DFT results

crystal & system & theory & remark & result \\
\hline
non-crystalline SiO$_{2}$ with 4.1 surface OH groups per square nanometer & reaction O-H* + Ru(EtCp)2 → O-Ru(EtCp)* + EtCpH (Ru(EtCp)2 = bis(ethylcyclopentadienyl)ruthenium) at a full inhibitor layer of hexamethyldisilazane (bound by SiMe3(NHSiMe3) + H* → SiC3H9* + SiC3H11N; 2.8 per nm²), surface cell area 1.45 nm², p = 10 Pa & transition-state theory on r2SCAN+rVV10 & not checked against measurements; from a constrained structure, not a true saddle; one patch of a glass that a learned potential made; the final products' energy is unknown; the slab has a lower form; with estimated vibrations & log10 of the net turnover frequency in s⁻¹ at 150 °C, neglecting competing reactions -62.9; log10 of the net turnover frequency in s⁻¹ at 250 °C, neglecting competing reactions -51.5; log10 of the net turnover frequency in s⁻¹ at 350 °C, neglecting competing reactions -43.8 \\
bare Ru(0001) surface & reaction Hf(NMe2)4 → Hf(NMe2)3* + NMe2* (Hf(NMe2)4 = tetrakis(dimethylamido)hafnium) at a full inhibitor layer of 1,2,4-triazole (bound by triazole → C2H3N3*; 3.8 per nm²), surface cell area 1.57 nm², p = 10 Pa & transition-state theory on rev-vdW-DF2//r2SCAN+rVV10 & not checked against measurements; an unconfirmed saddle; the inhibitors move aside, over an unknown barrier; the product can fall back, so it assumes a further step that takes 1 s; with estimated vibrations & log10 of the net turnover frequency in s⁻¹ at 150 °C, neglecting competing reactions -23.4; log10 of the net turnover frequency in s⁻¹ at 250 °C, neglecting competing reactions -22.8; log10 of the net turnover frequency in s⁻¹ at 350 °C, neglecting competing reactions -22.3 \\
amorphous Si3N4 with 4.3 NH2 and 4.3 NH per nm² & reaction N-H* + Hf(MeCp)2Me(OMe) → N-Hf(MeCp)2Me* + MeOH (Hf(MeCp)2Me(OMe) = methoxo(methyl)bis(methylcyclopentadienyl)hafnium), 1.16 nm² cell, gas at 10 Pa & transition-state theory on optB88-vdW//r2SCAN+rVV10 & r2SCAN+rVV10 missed its lab check on sticking probabilities; its edge-sharing tetrahedra may be unusually reactive; one patch of a glass that a learned potential made; the slab has a lower form & log10 of the net turnover frequency in s⁻¹ at 150 °C, neglecting competing reactions -2.6; log10 of the net turnover frequency in s⁻¹ at 250 °C, neglecting competing reactions -3.0; log10 of the net turnover frequency in s⁻¹ at 350 °C, neglecting competing reactions -3.4; log10 of the net turnover frequency in s⁻¹ at 450 °C, neglecting competing reactions -3.6 \\
non-crystalline Al$_{2}$O$_{3}$ with 7.2 surface OH groups per square nanometer & reaction O-H* + MoO2Cl2 → O-MoO2Cl* + HCl at a full inhibitor layer of methanethiol (bound by MeSH + OH* → CH3S* + H2O; 4.5 per nm²), less one molecule per cell,, surface cell area 1.11 nm², p = 10 Pa & transition-state theory on r2SCAN+rVV10 & not checked against measurements; an unconfirmed saddle; one patch of a glass that a learned potential made; the separated products may be too high; the slab has a lower form; with estimated vibrations & log10 of the net turnover frequency in s⁻¹ at 250 °C, neglecting competing reactions -1.7; log10 of the net turnover frequency in s⁻¹ at 400 °C, neglecting competing reactions -1.8; log10 of the net turnover frequency in s⁻¹ at 550 °C, neglecting competing reactions -1.8 \\
bare Cu(111) surface & reaction CH3O3S* + H2O → MeSO3H + OH* at a full inhibitor layer of methanesulfonic acid (bound by MeSO3H → CH3SO3* + ½ H2; 5.4 per nm²), surface cell area 1.48 nm², p = 10 Pa & transition-state theory on r2SCAN+rVV10 & this method missed its lab check on layers' densities and losses; includes a rearrangement of the surface; other bonds change too; the loss may only thin the layer & log10 of the net turnover frequency in s⁻¹ at 150 °C, neglecting competing reactions -3.8; log10 of the net turnover frequency in s⁻¹ at 250 °C, neglecting competing reactions -2.0; log10 of the net turnover frequency in s⁻¹ at 350 °C, neglecting competing reactions -1.0; log10 of the net turnover frequency in s⁻¹ at 450 °C, neglecting competing reactions -0.6 \\
bare TiN(100) & reaction [C4H7O]* + HfCl4 → Cl* + [C4H7O]HfCl3* at a full inhibitor layer of butanal (bound by butanal → C4H7O* + ½ H2; 5.6 per nm²), 1.78 nm² cell, gas at 10 Pa & transition-state theory on rev-vdW-DF2//r2SCAN+rVV10 & not checked against measurements; from a constrained structure, not a true saddle; in the adsorbed product the ligand only bridges to the surface; its electronic state is in doubt; the product can fall back, so it assumes a further step that takes 1 s; with estimated vibrations & log10 of the net turnover frequency in s⁻¹ at 150 °C, neglecting competing reactions -18.1; log10 of the net turnover frequency in s⁻¹ at 250 °C, neglecting competing reactions -17.1; log10 of the net turnover frequency in s⁻¹ at 350 °C, neglecting competing reactions -16.5 \\
bare Mo(110) & reaction MoO2Cl2 → MoOCl2* + O* at a full inhibitor layer of butanoic acid (bound by nPrCOOH → C4H7O* + O* + ½ H2; 3.9 per nm²), 1.54 nm² cell, gas at 10 Pa & transition-state theory on r2SCAN+rVV10 & not checked against measurements; a lower path may exist; from a constrained structure, not a true saddle; the inhibitors move aside, over an unknown barrier; the rate leaves out the wait in a deeper state, so may be far too fast; the top may be a constrained point on the way into the layer; with estimated vibrations & log10 of the net turnover frequency in s⁻¹ at 250 °C, neglecting competing reactions 1.5; log10 of the net turnover frequency in s⁻¹ at 400 °C, neglecting competing reactions 1.1; log10 of the net turnover frequency in s⁻¹ at 550 °C, neglecting competing reactions 0.7 \\
bare W(110) & reaction C11H19O2* + H2O → Hthd + OH* at a full inhibitor layer of 2,2,6,6-tetramethyl-3,5-heptanedione (enol) (bound by Hthd → C11H19O2* + ½ H2; 1.3 per nm²), 1.48 nm² cell, gas at 10 Pa & transition-state theory on rev-vdW-DF2//r2SCAN+rVV10 & r2SCAN+rVV10 missed its lab check on layers' densities and losses; a higher saddle may lie on the way & log10 of the net turnover frequency in s⁻¹ at 150 °C, neglecting competing reactions -20.0; log10 of the net turnover frequency in s⁻¹ at 250 °C, neglecting competing reactions -14.5; log10 of the net turnover frequency in s⁻¹ at 350 °C, neglecting competing reactions -10.8; log10 of the net turnover frequency in s⁻¹ at 450 °C, neglecting competing reactions -8.1 \\
non-crystalline HfO$_{2}$ with 6.7 surface OH groups per square nanometer & reaction MoO2Cl2 → MoO2Cl* + Cl* at a full inhibitor layer of aniline (bound by aniline + OH* → C6H6N* + H2O; 4.2 per nm²), surface cell area 1.19 nm², p = 10 Pa & transition-state theory on r2SCAN+rVV10 & not checked against measurements; an unconfirmed saddle; in the adsorbed product the ligand only bridges to the surface; one patch of a glass that a learned potential made; the product can fall back, so it assumes a further step that takes 1 s; with estimated vibrations & log10 of the net turnover frequency in s⁻¹ at 250 °C, neglecting competing reactions -16.3; log10 of the net turnover frequency in s⁻¹ at 400 °C, neglecting competing reactions -15.7; log10 of the net turnover frequency in s⁻¹ at 550 °C, neglecting competing reactions -15.3 \\
non-crystalline Ta$_{2}$O$_{5}$ with 4.7 surface OH groups per square nanometer & reaction [C4H9O3P]H* + HfCl4 → [C4H9O3P]HfCl3* + HCl at a full inhibitor layer of butylphosphonic acid (bound by BuPO3H2 + OH* → PC4H10O3* + H2O; 4.7 per nm²), less one molecule per cell,, surface cell area 1.27 nm², p = 10 Pa & transition-state theory on rev-vdW-DF2//r2SCAN+rVV10 & not checked against measurements; a chelated product may be lower; from a constrained structure, not a true saddle; one patch of a glass that a learned potential made; the products lie above the transition state; the reference layer relaxed to a lower form; the slab has a lower form; with estimated vibrations & log10 of the net turnover frequency in s⁻¹ at 150 °C, neglecting competing reactions 3.1; log10 of the net turnover frequency in s⁻¹ at 250 °C, neglecting competing reactions 4.1; log10 of the net turnover frequency in s⁻¹ at 350 °C, neglecting competing reactions 4.0 \\
native cobalt oxide, modelled as wurtzite CoO(0001) with 5.7 bridging OH/nm² & reaction Ru(EtCp)2 → C14H17Ru* + H* (by C-H scission, and then H2O leaves to the gas, taking the surface's OH with it; Ru(EtCp)2 = bis(ethylcyclopentadienyl)ruthenium), surface cell area 1.40 nm², p = 10 Pa & transition-state theory on HSE06-D3(BJ)//r2SCAN+rVV10 & r2SCAN+rVV10 missed its lab check on sticking probabilities; an approximate top, which may be no true saddle; an upper limit; other bonds change too & log10 of the net turnover frequency in s⁻¹ at 150 °C, neglecting competing reactions -5.3; log10 of the net turnover frequency in s⁻¹ at 250 °C, neglecting competing reactions -3.8; log10 of the net turnover frequency in s⁻¹ at 350 °C, neglecting competing reactions -2.7; log10 of the net turnover frequency in s⁻¹ at 450 °C, neglecting competing reactions -1.9 \\
hydroxylated ZrO$_{2}$(-111) in the monoclinic phase, with 4.5 bridging OH/nm² & reaction [C4H9S]* + Hf(NMe2)4 → NMe2* + [C4H9S]Hf(NMe2)3 (Hf(NMe2)4 = tetrakis(dimethylamido)hafnium) at a full inhibitor layer of butanethiol (bound by BuSH + OH* → C4H9S* + H2O; 3.0 per nm²), surface cell area 1.33 nm², p = 10 Pa & transition-state theory on HSE06-D3(BJ)//r2SCAN+rVV10 & not checked against measurements; in the adsorbed product the ligand only bridges to the surface; no saddle was found; the products lie above the transition state; with estimated vibrations & log10 of the net turnover frequency in s⁻¹ at 150 °C, neglecting competing reactions -6.1; log10 of the net turnover frequency in s⁻¹ at 250 °C, neglecting competing reactions -4.3; log10 of the net turnover frequency in s⁻¹ at 350 °C, neglecting competing reactions -3.3 \\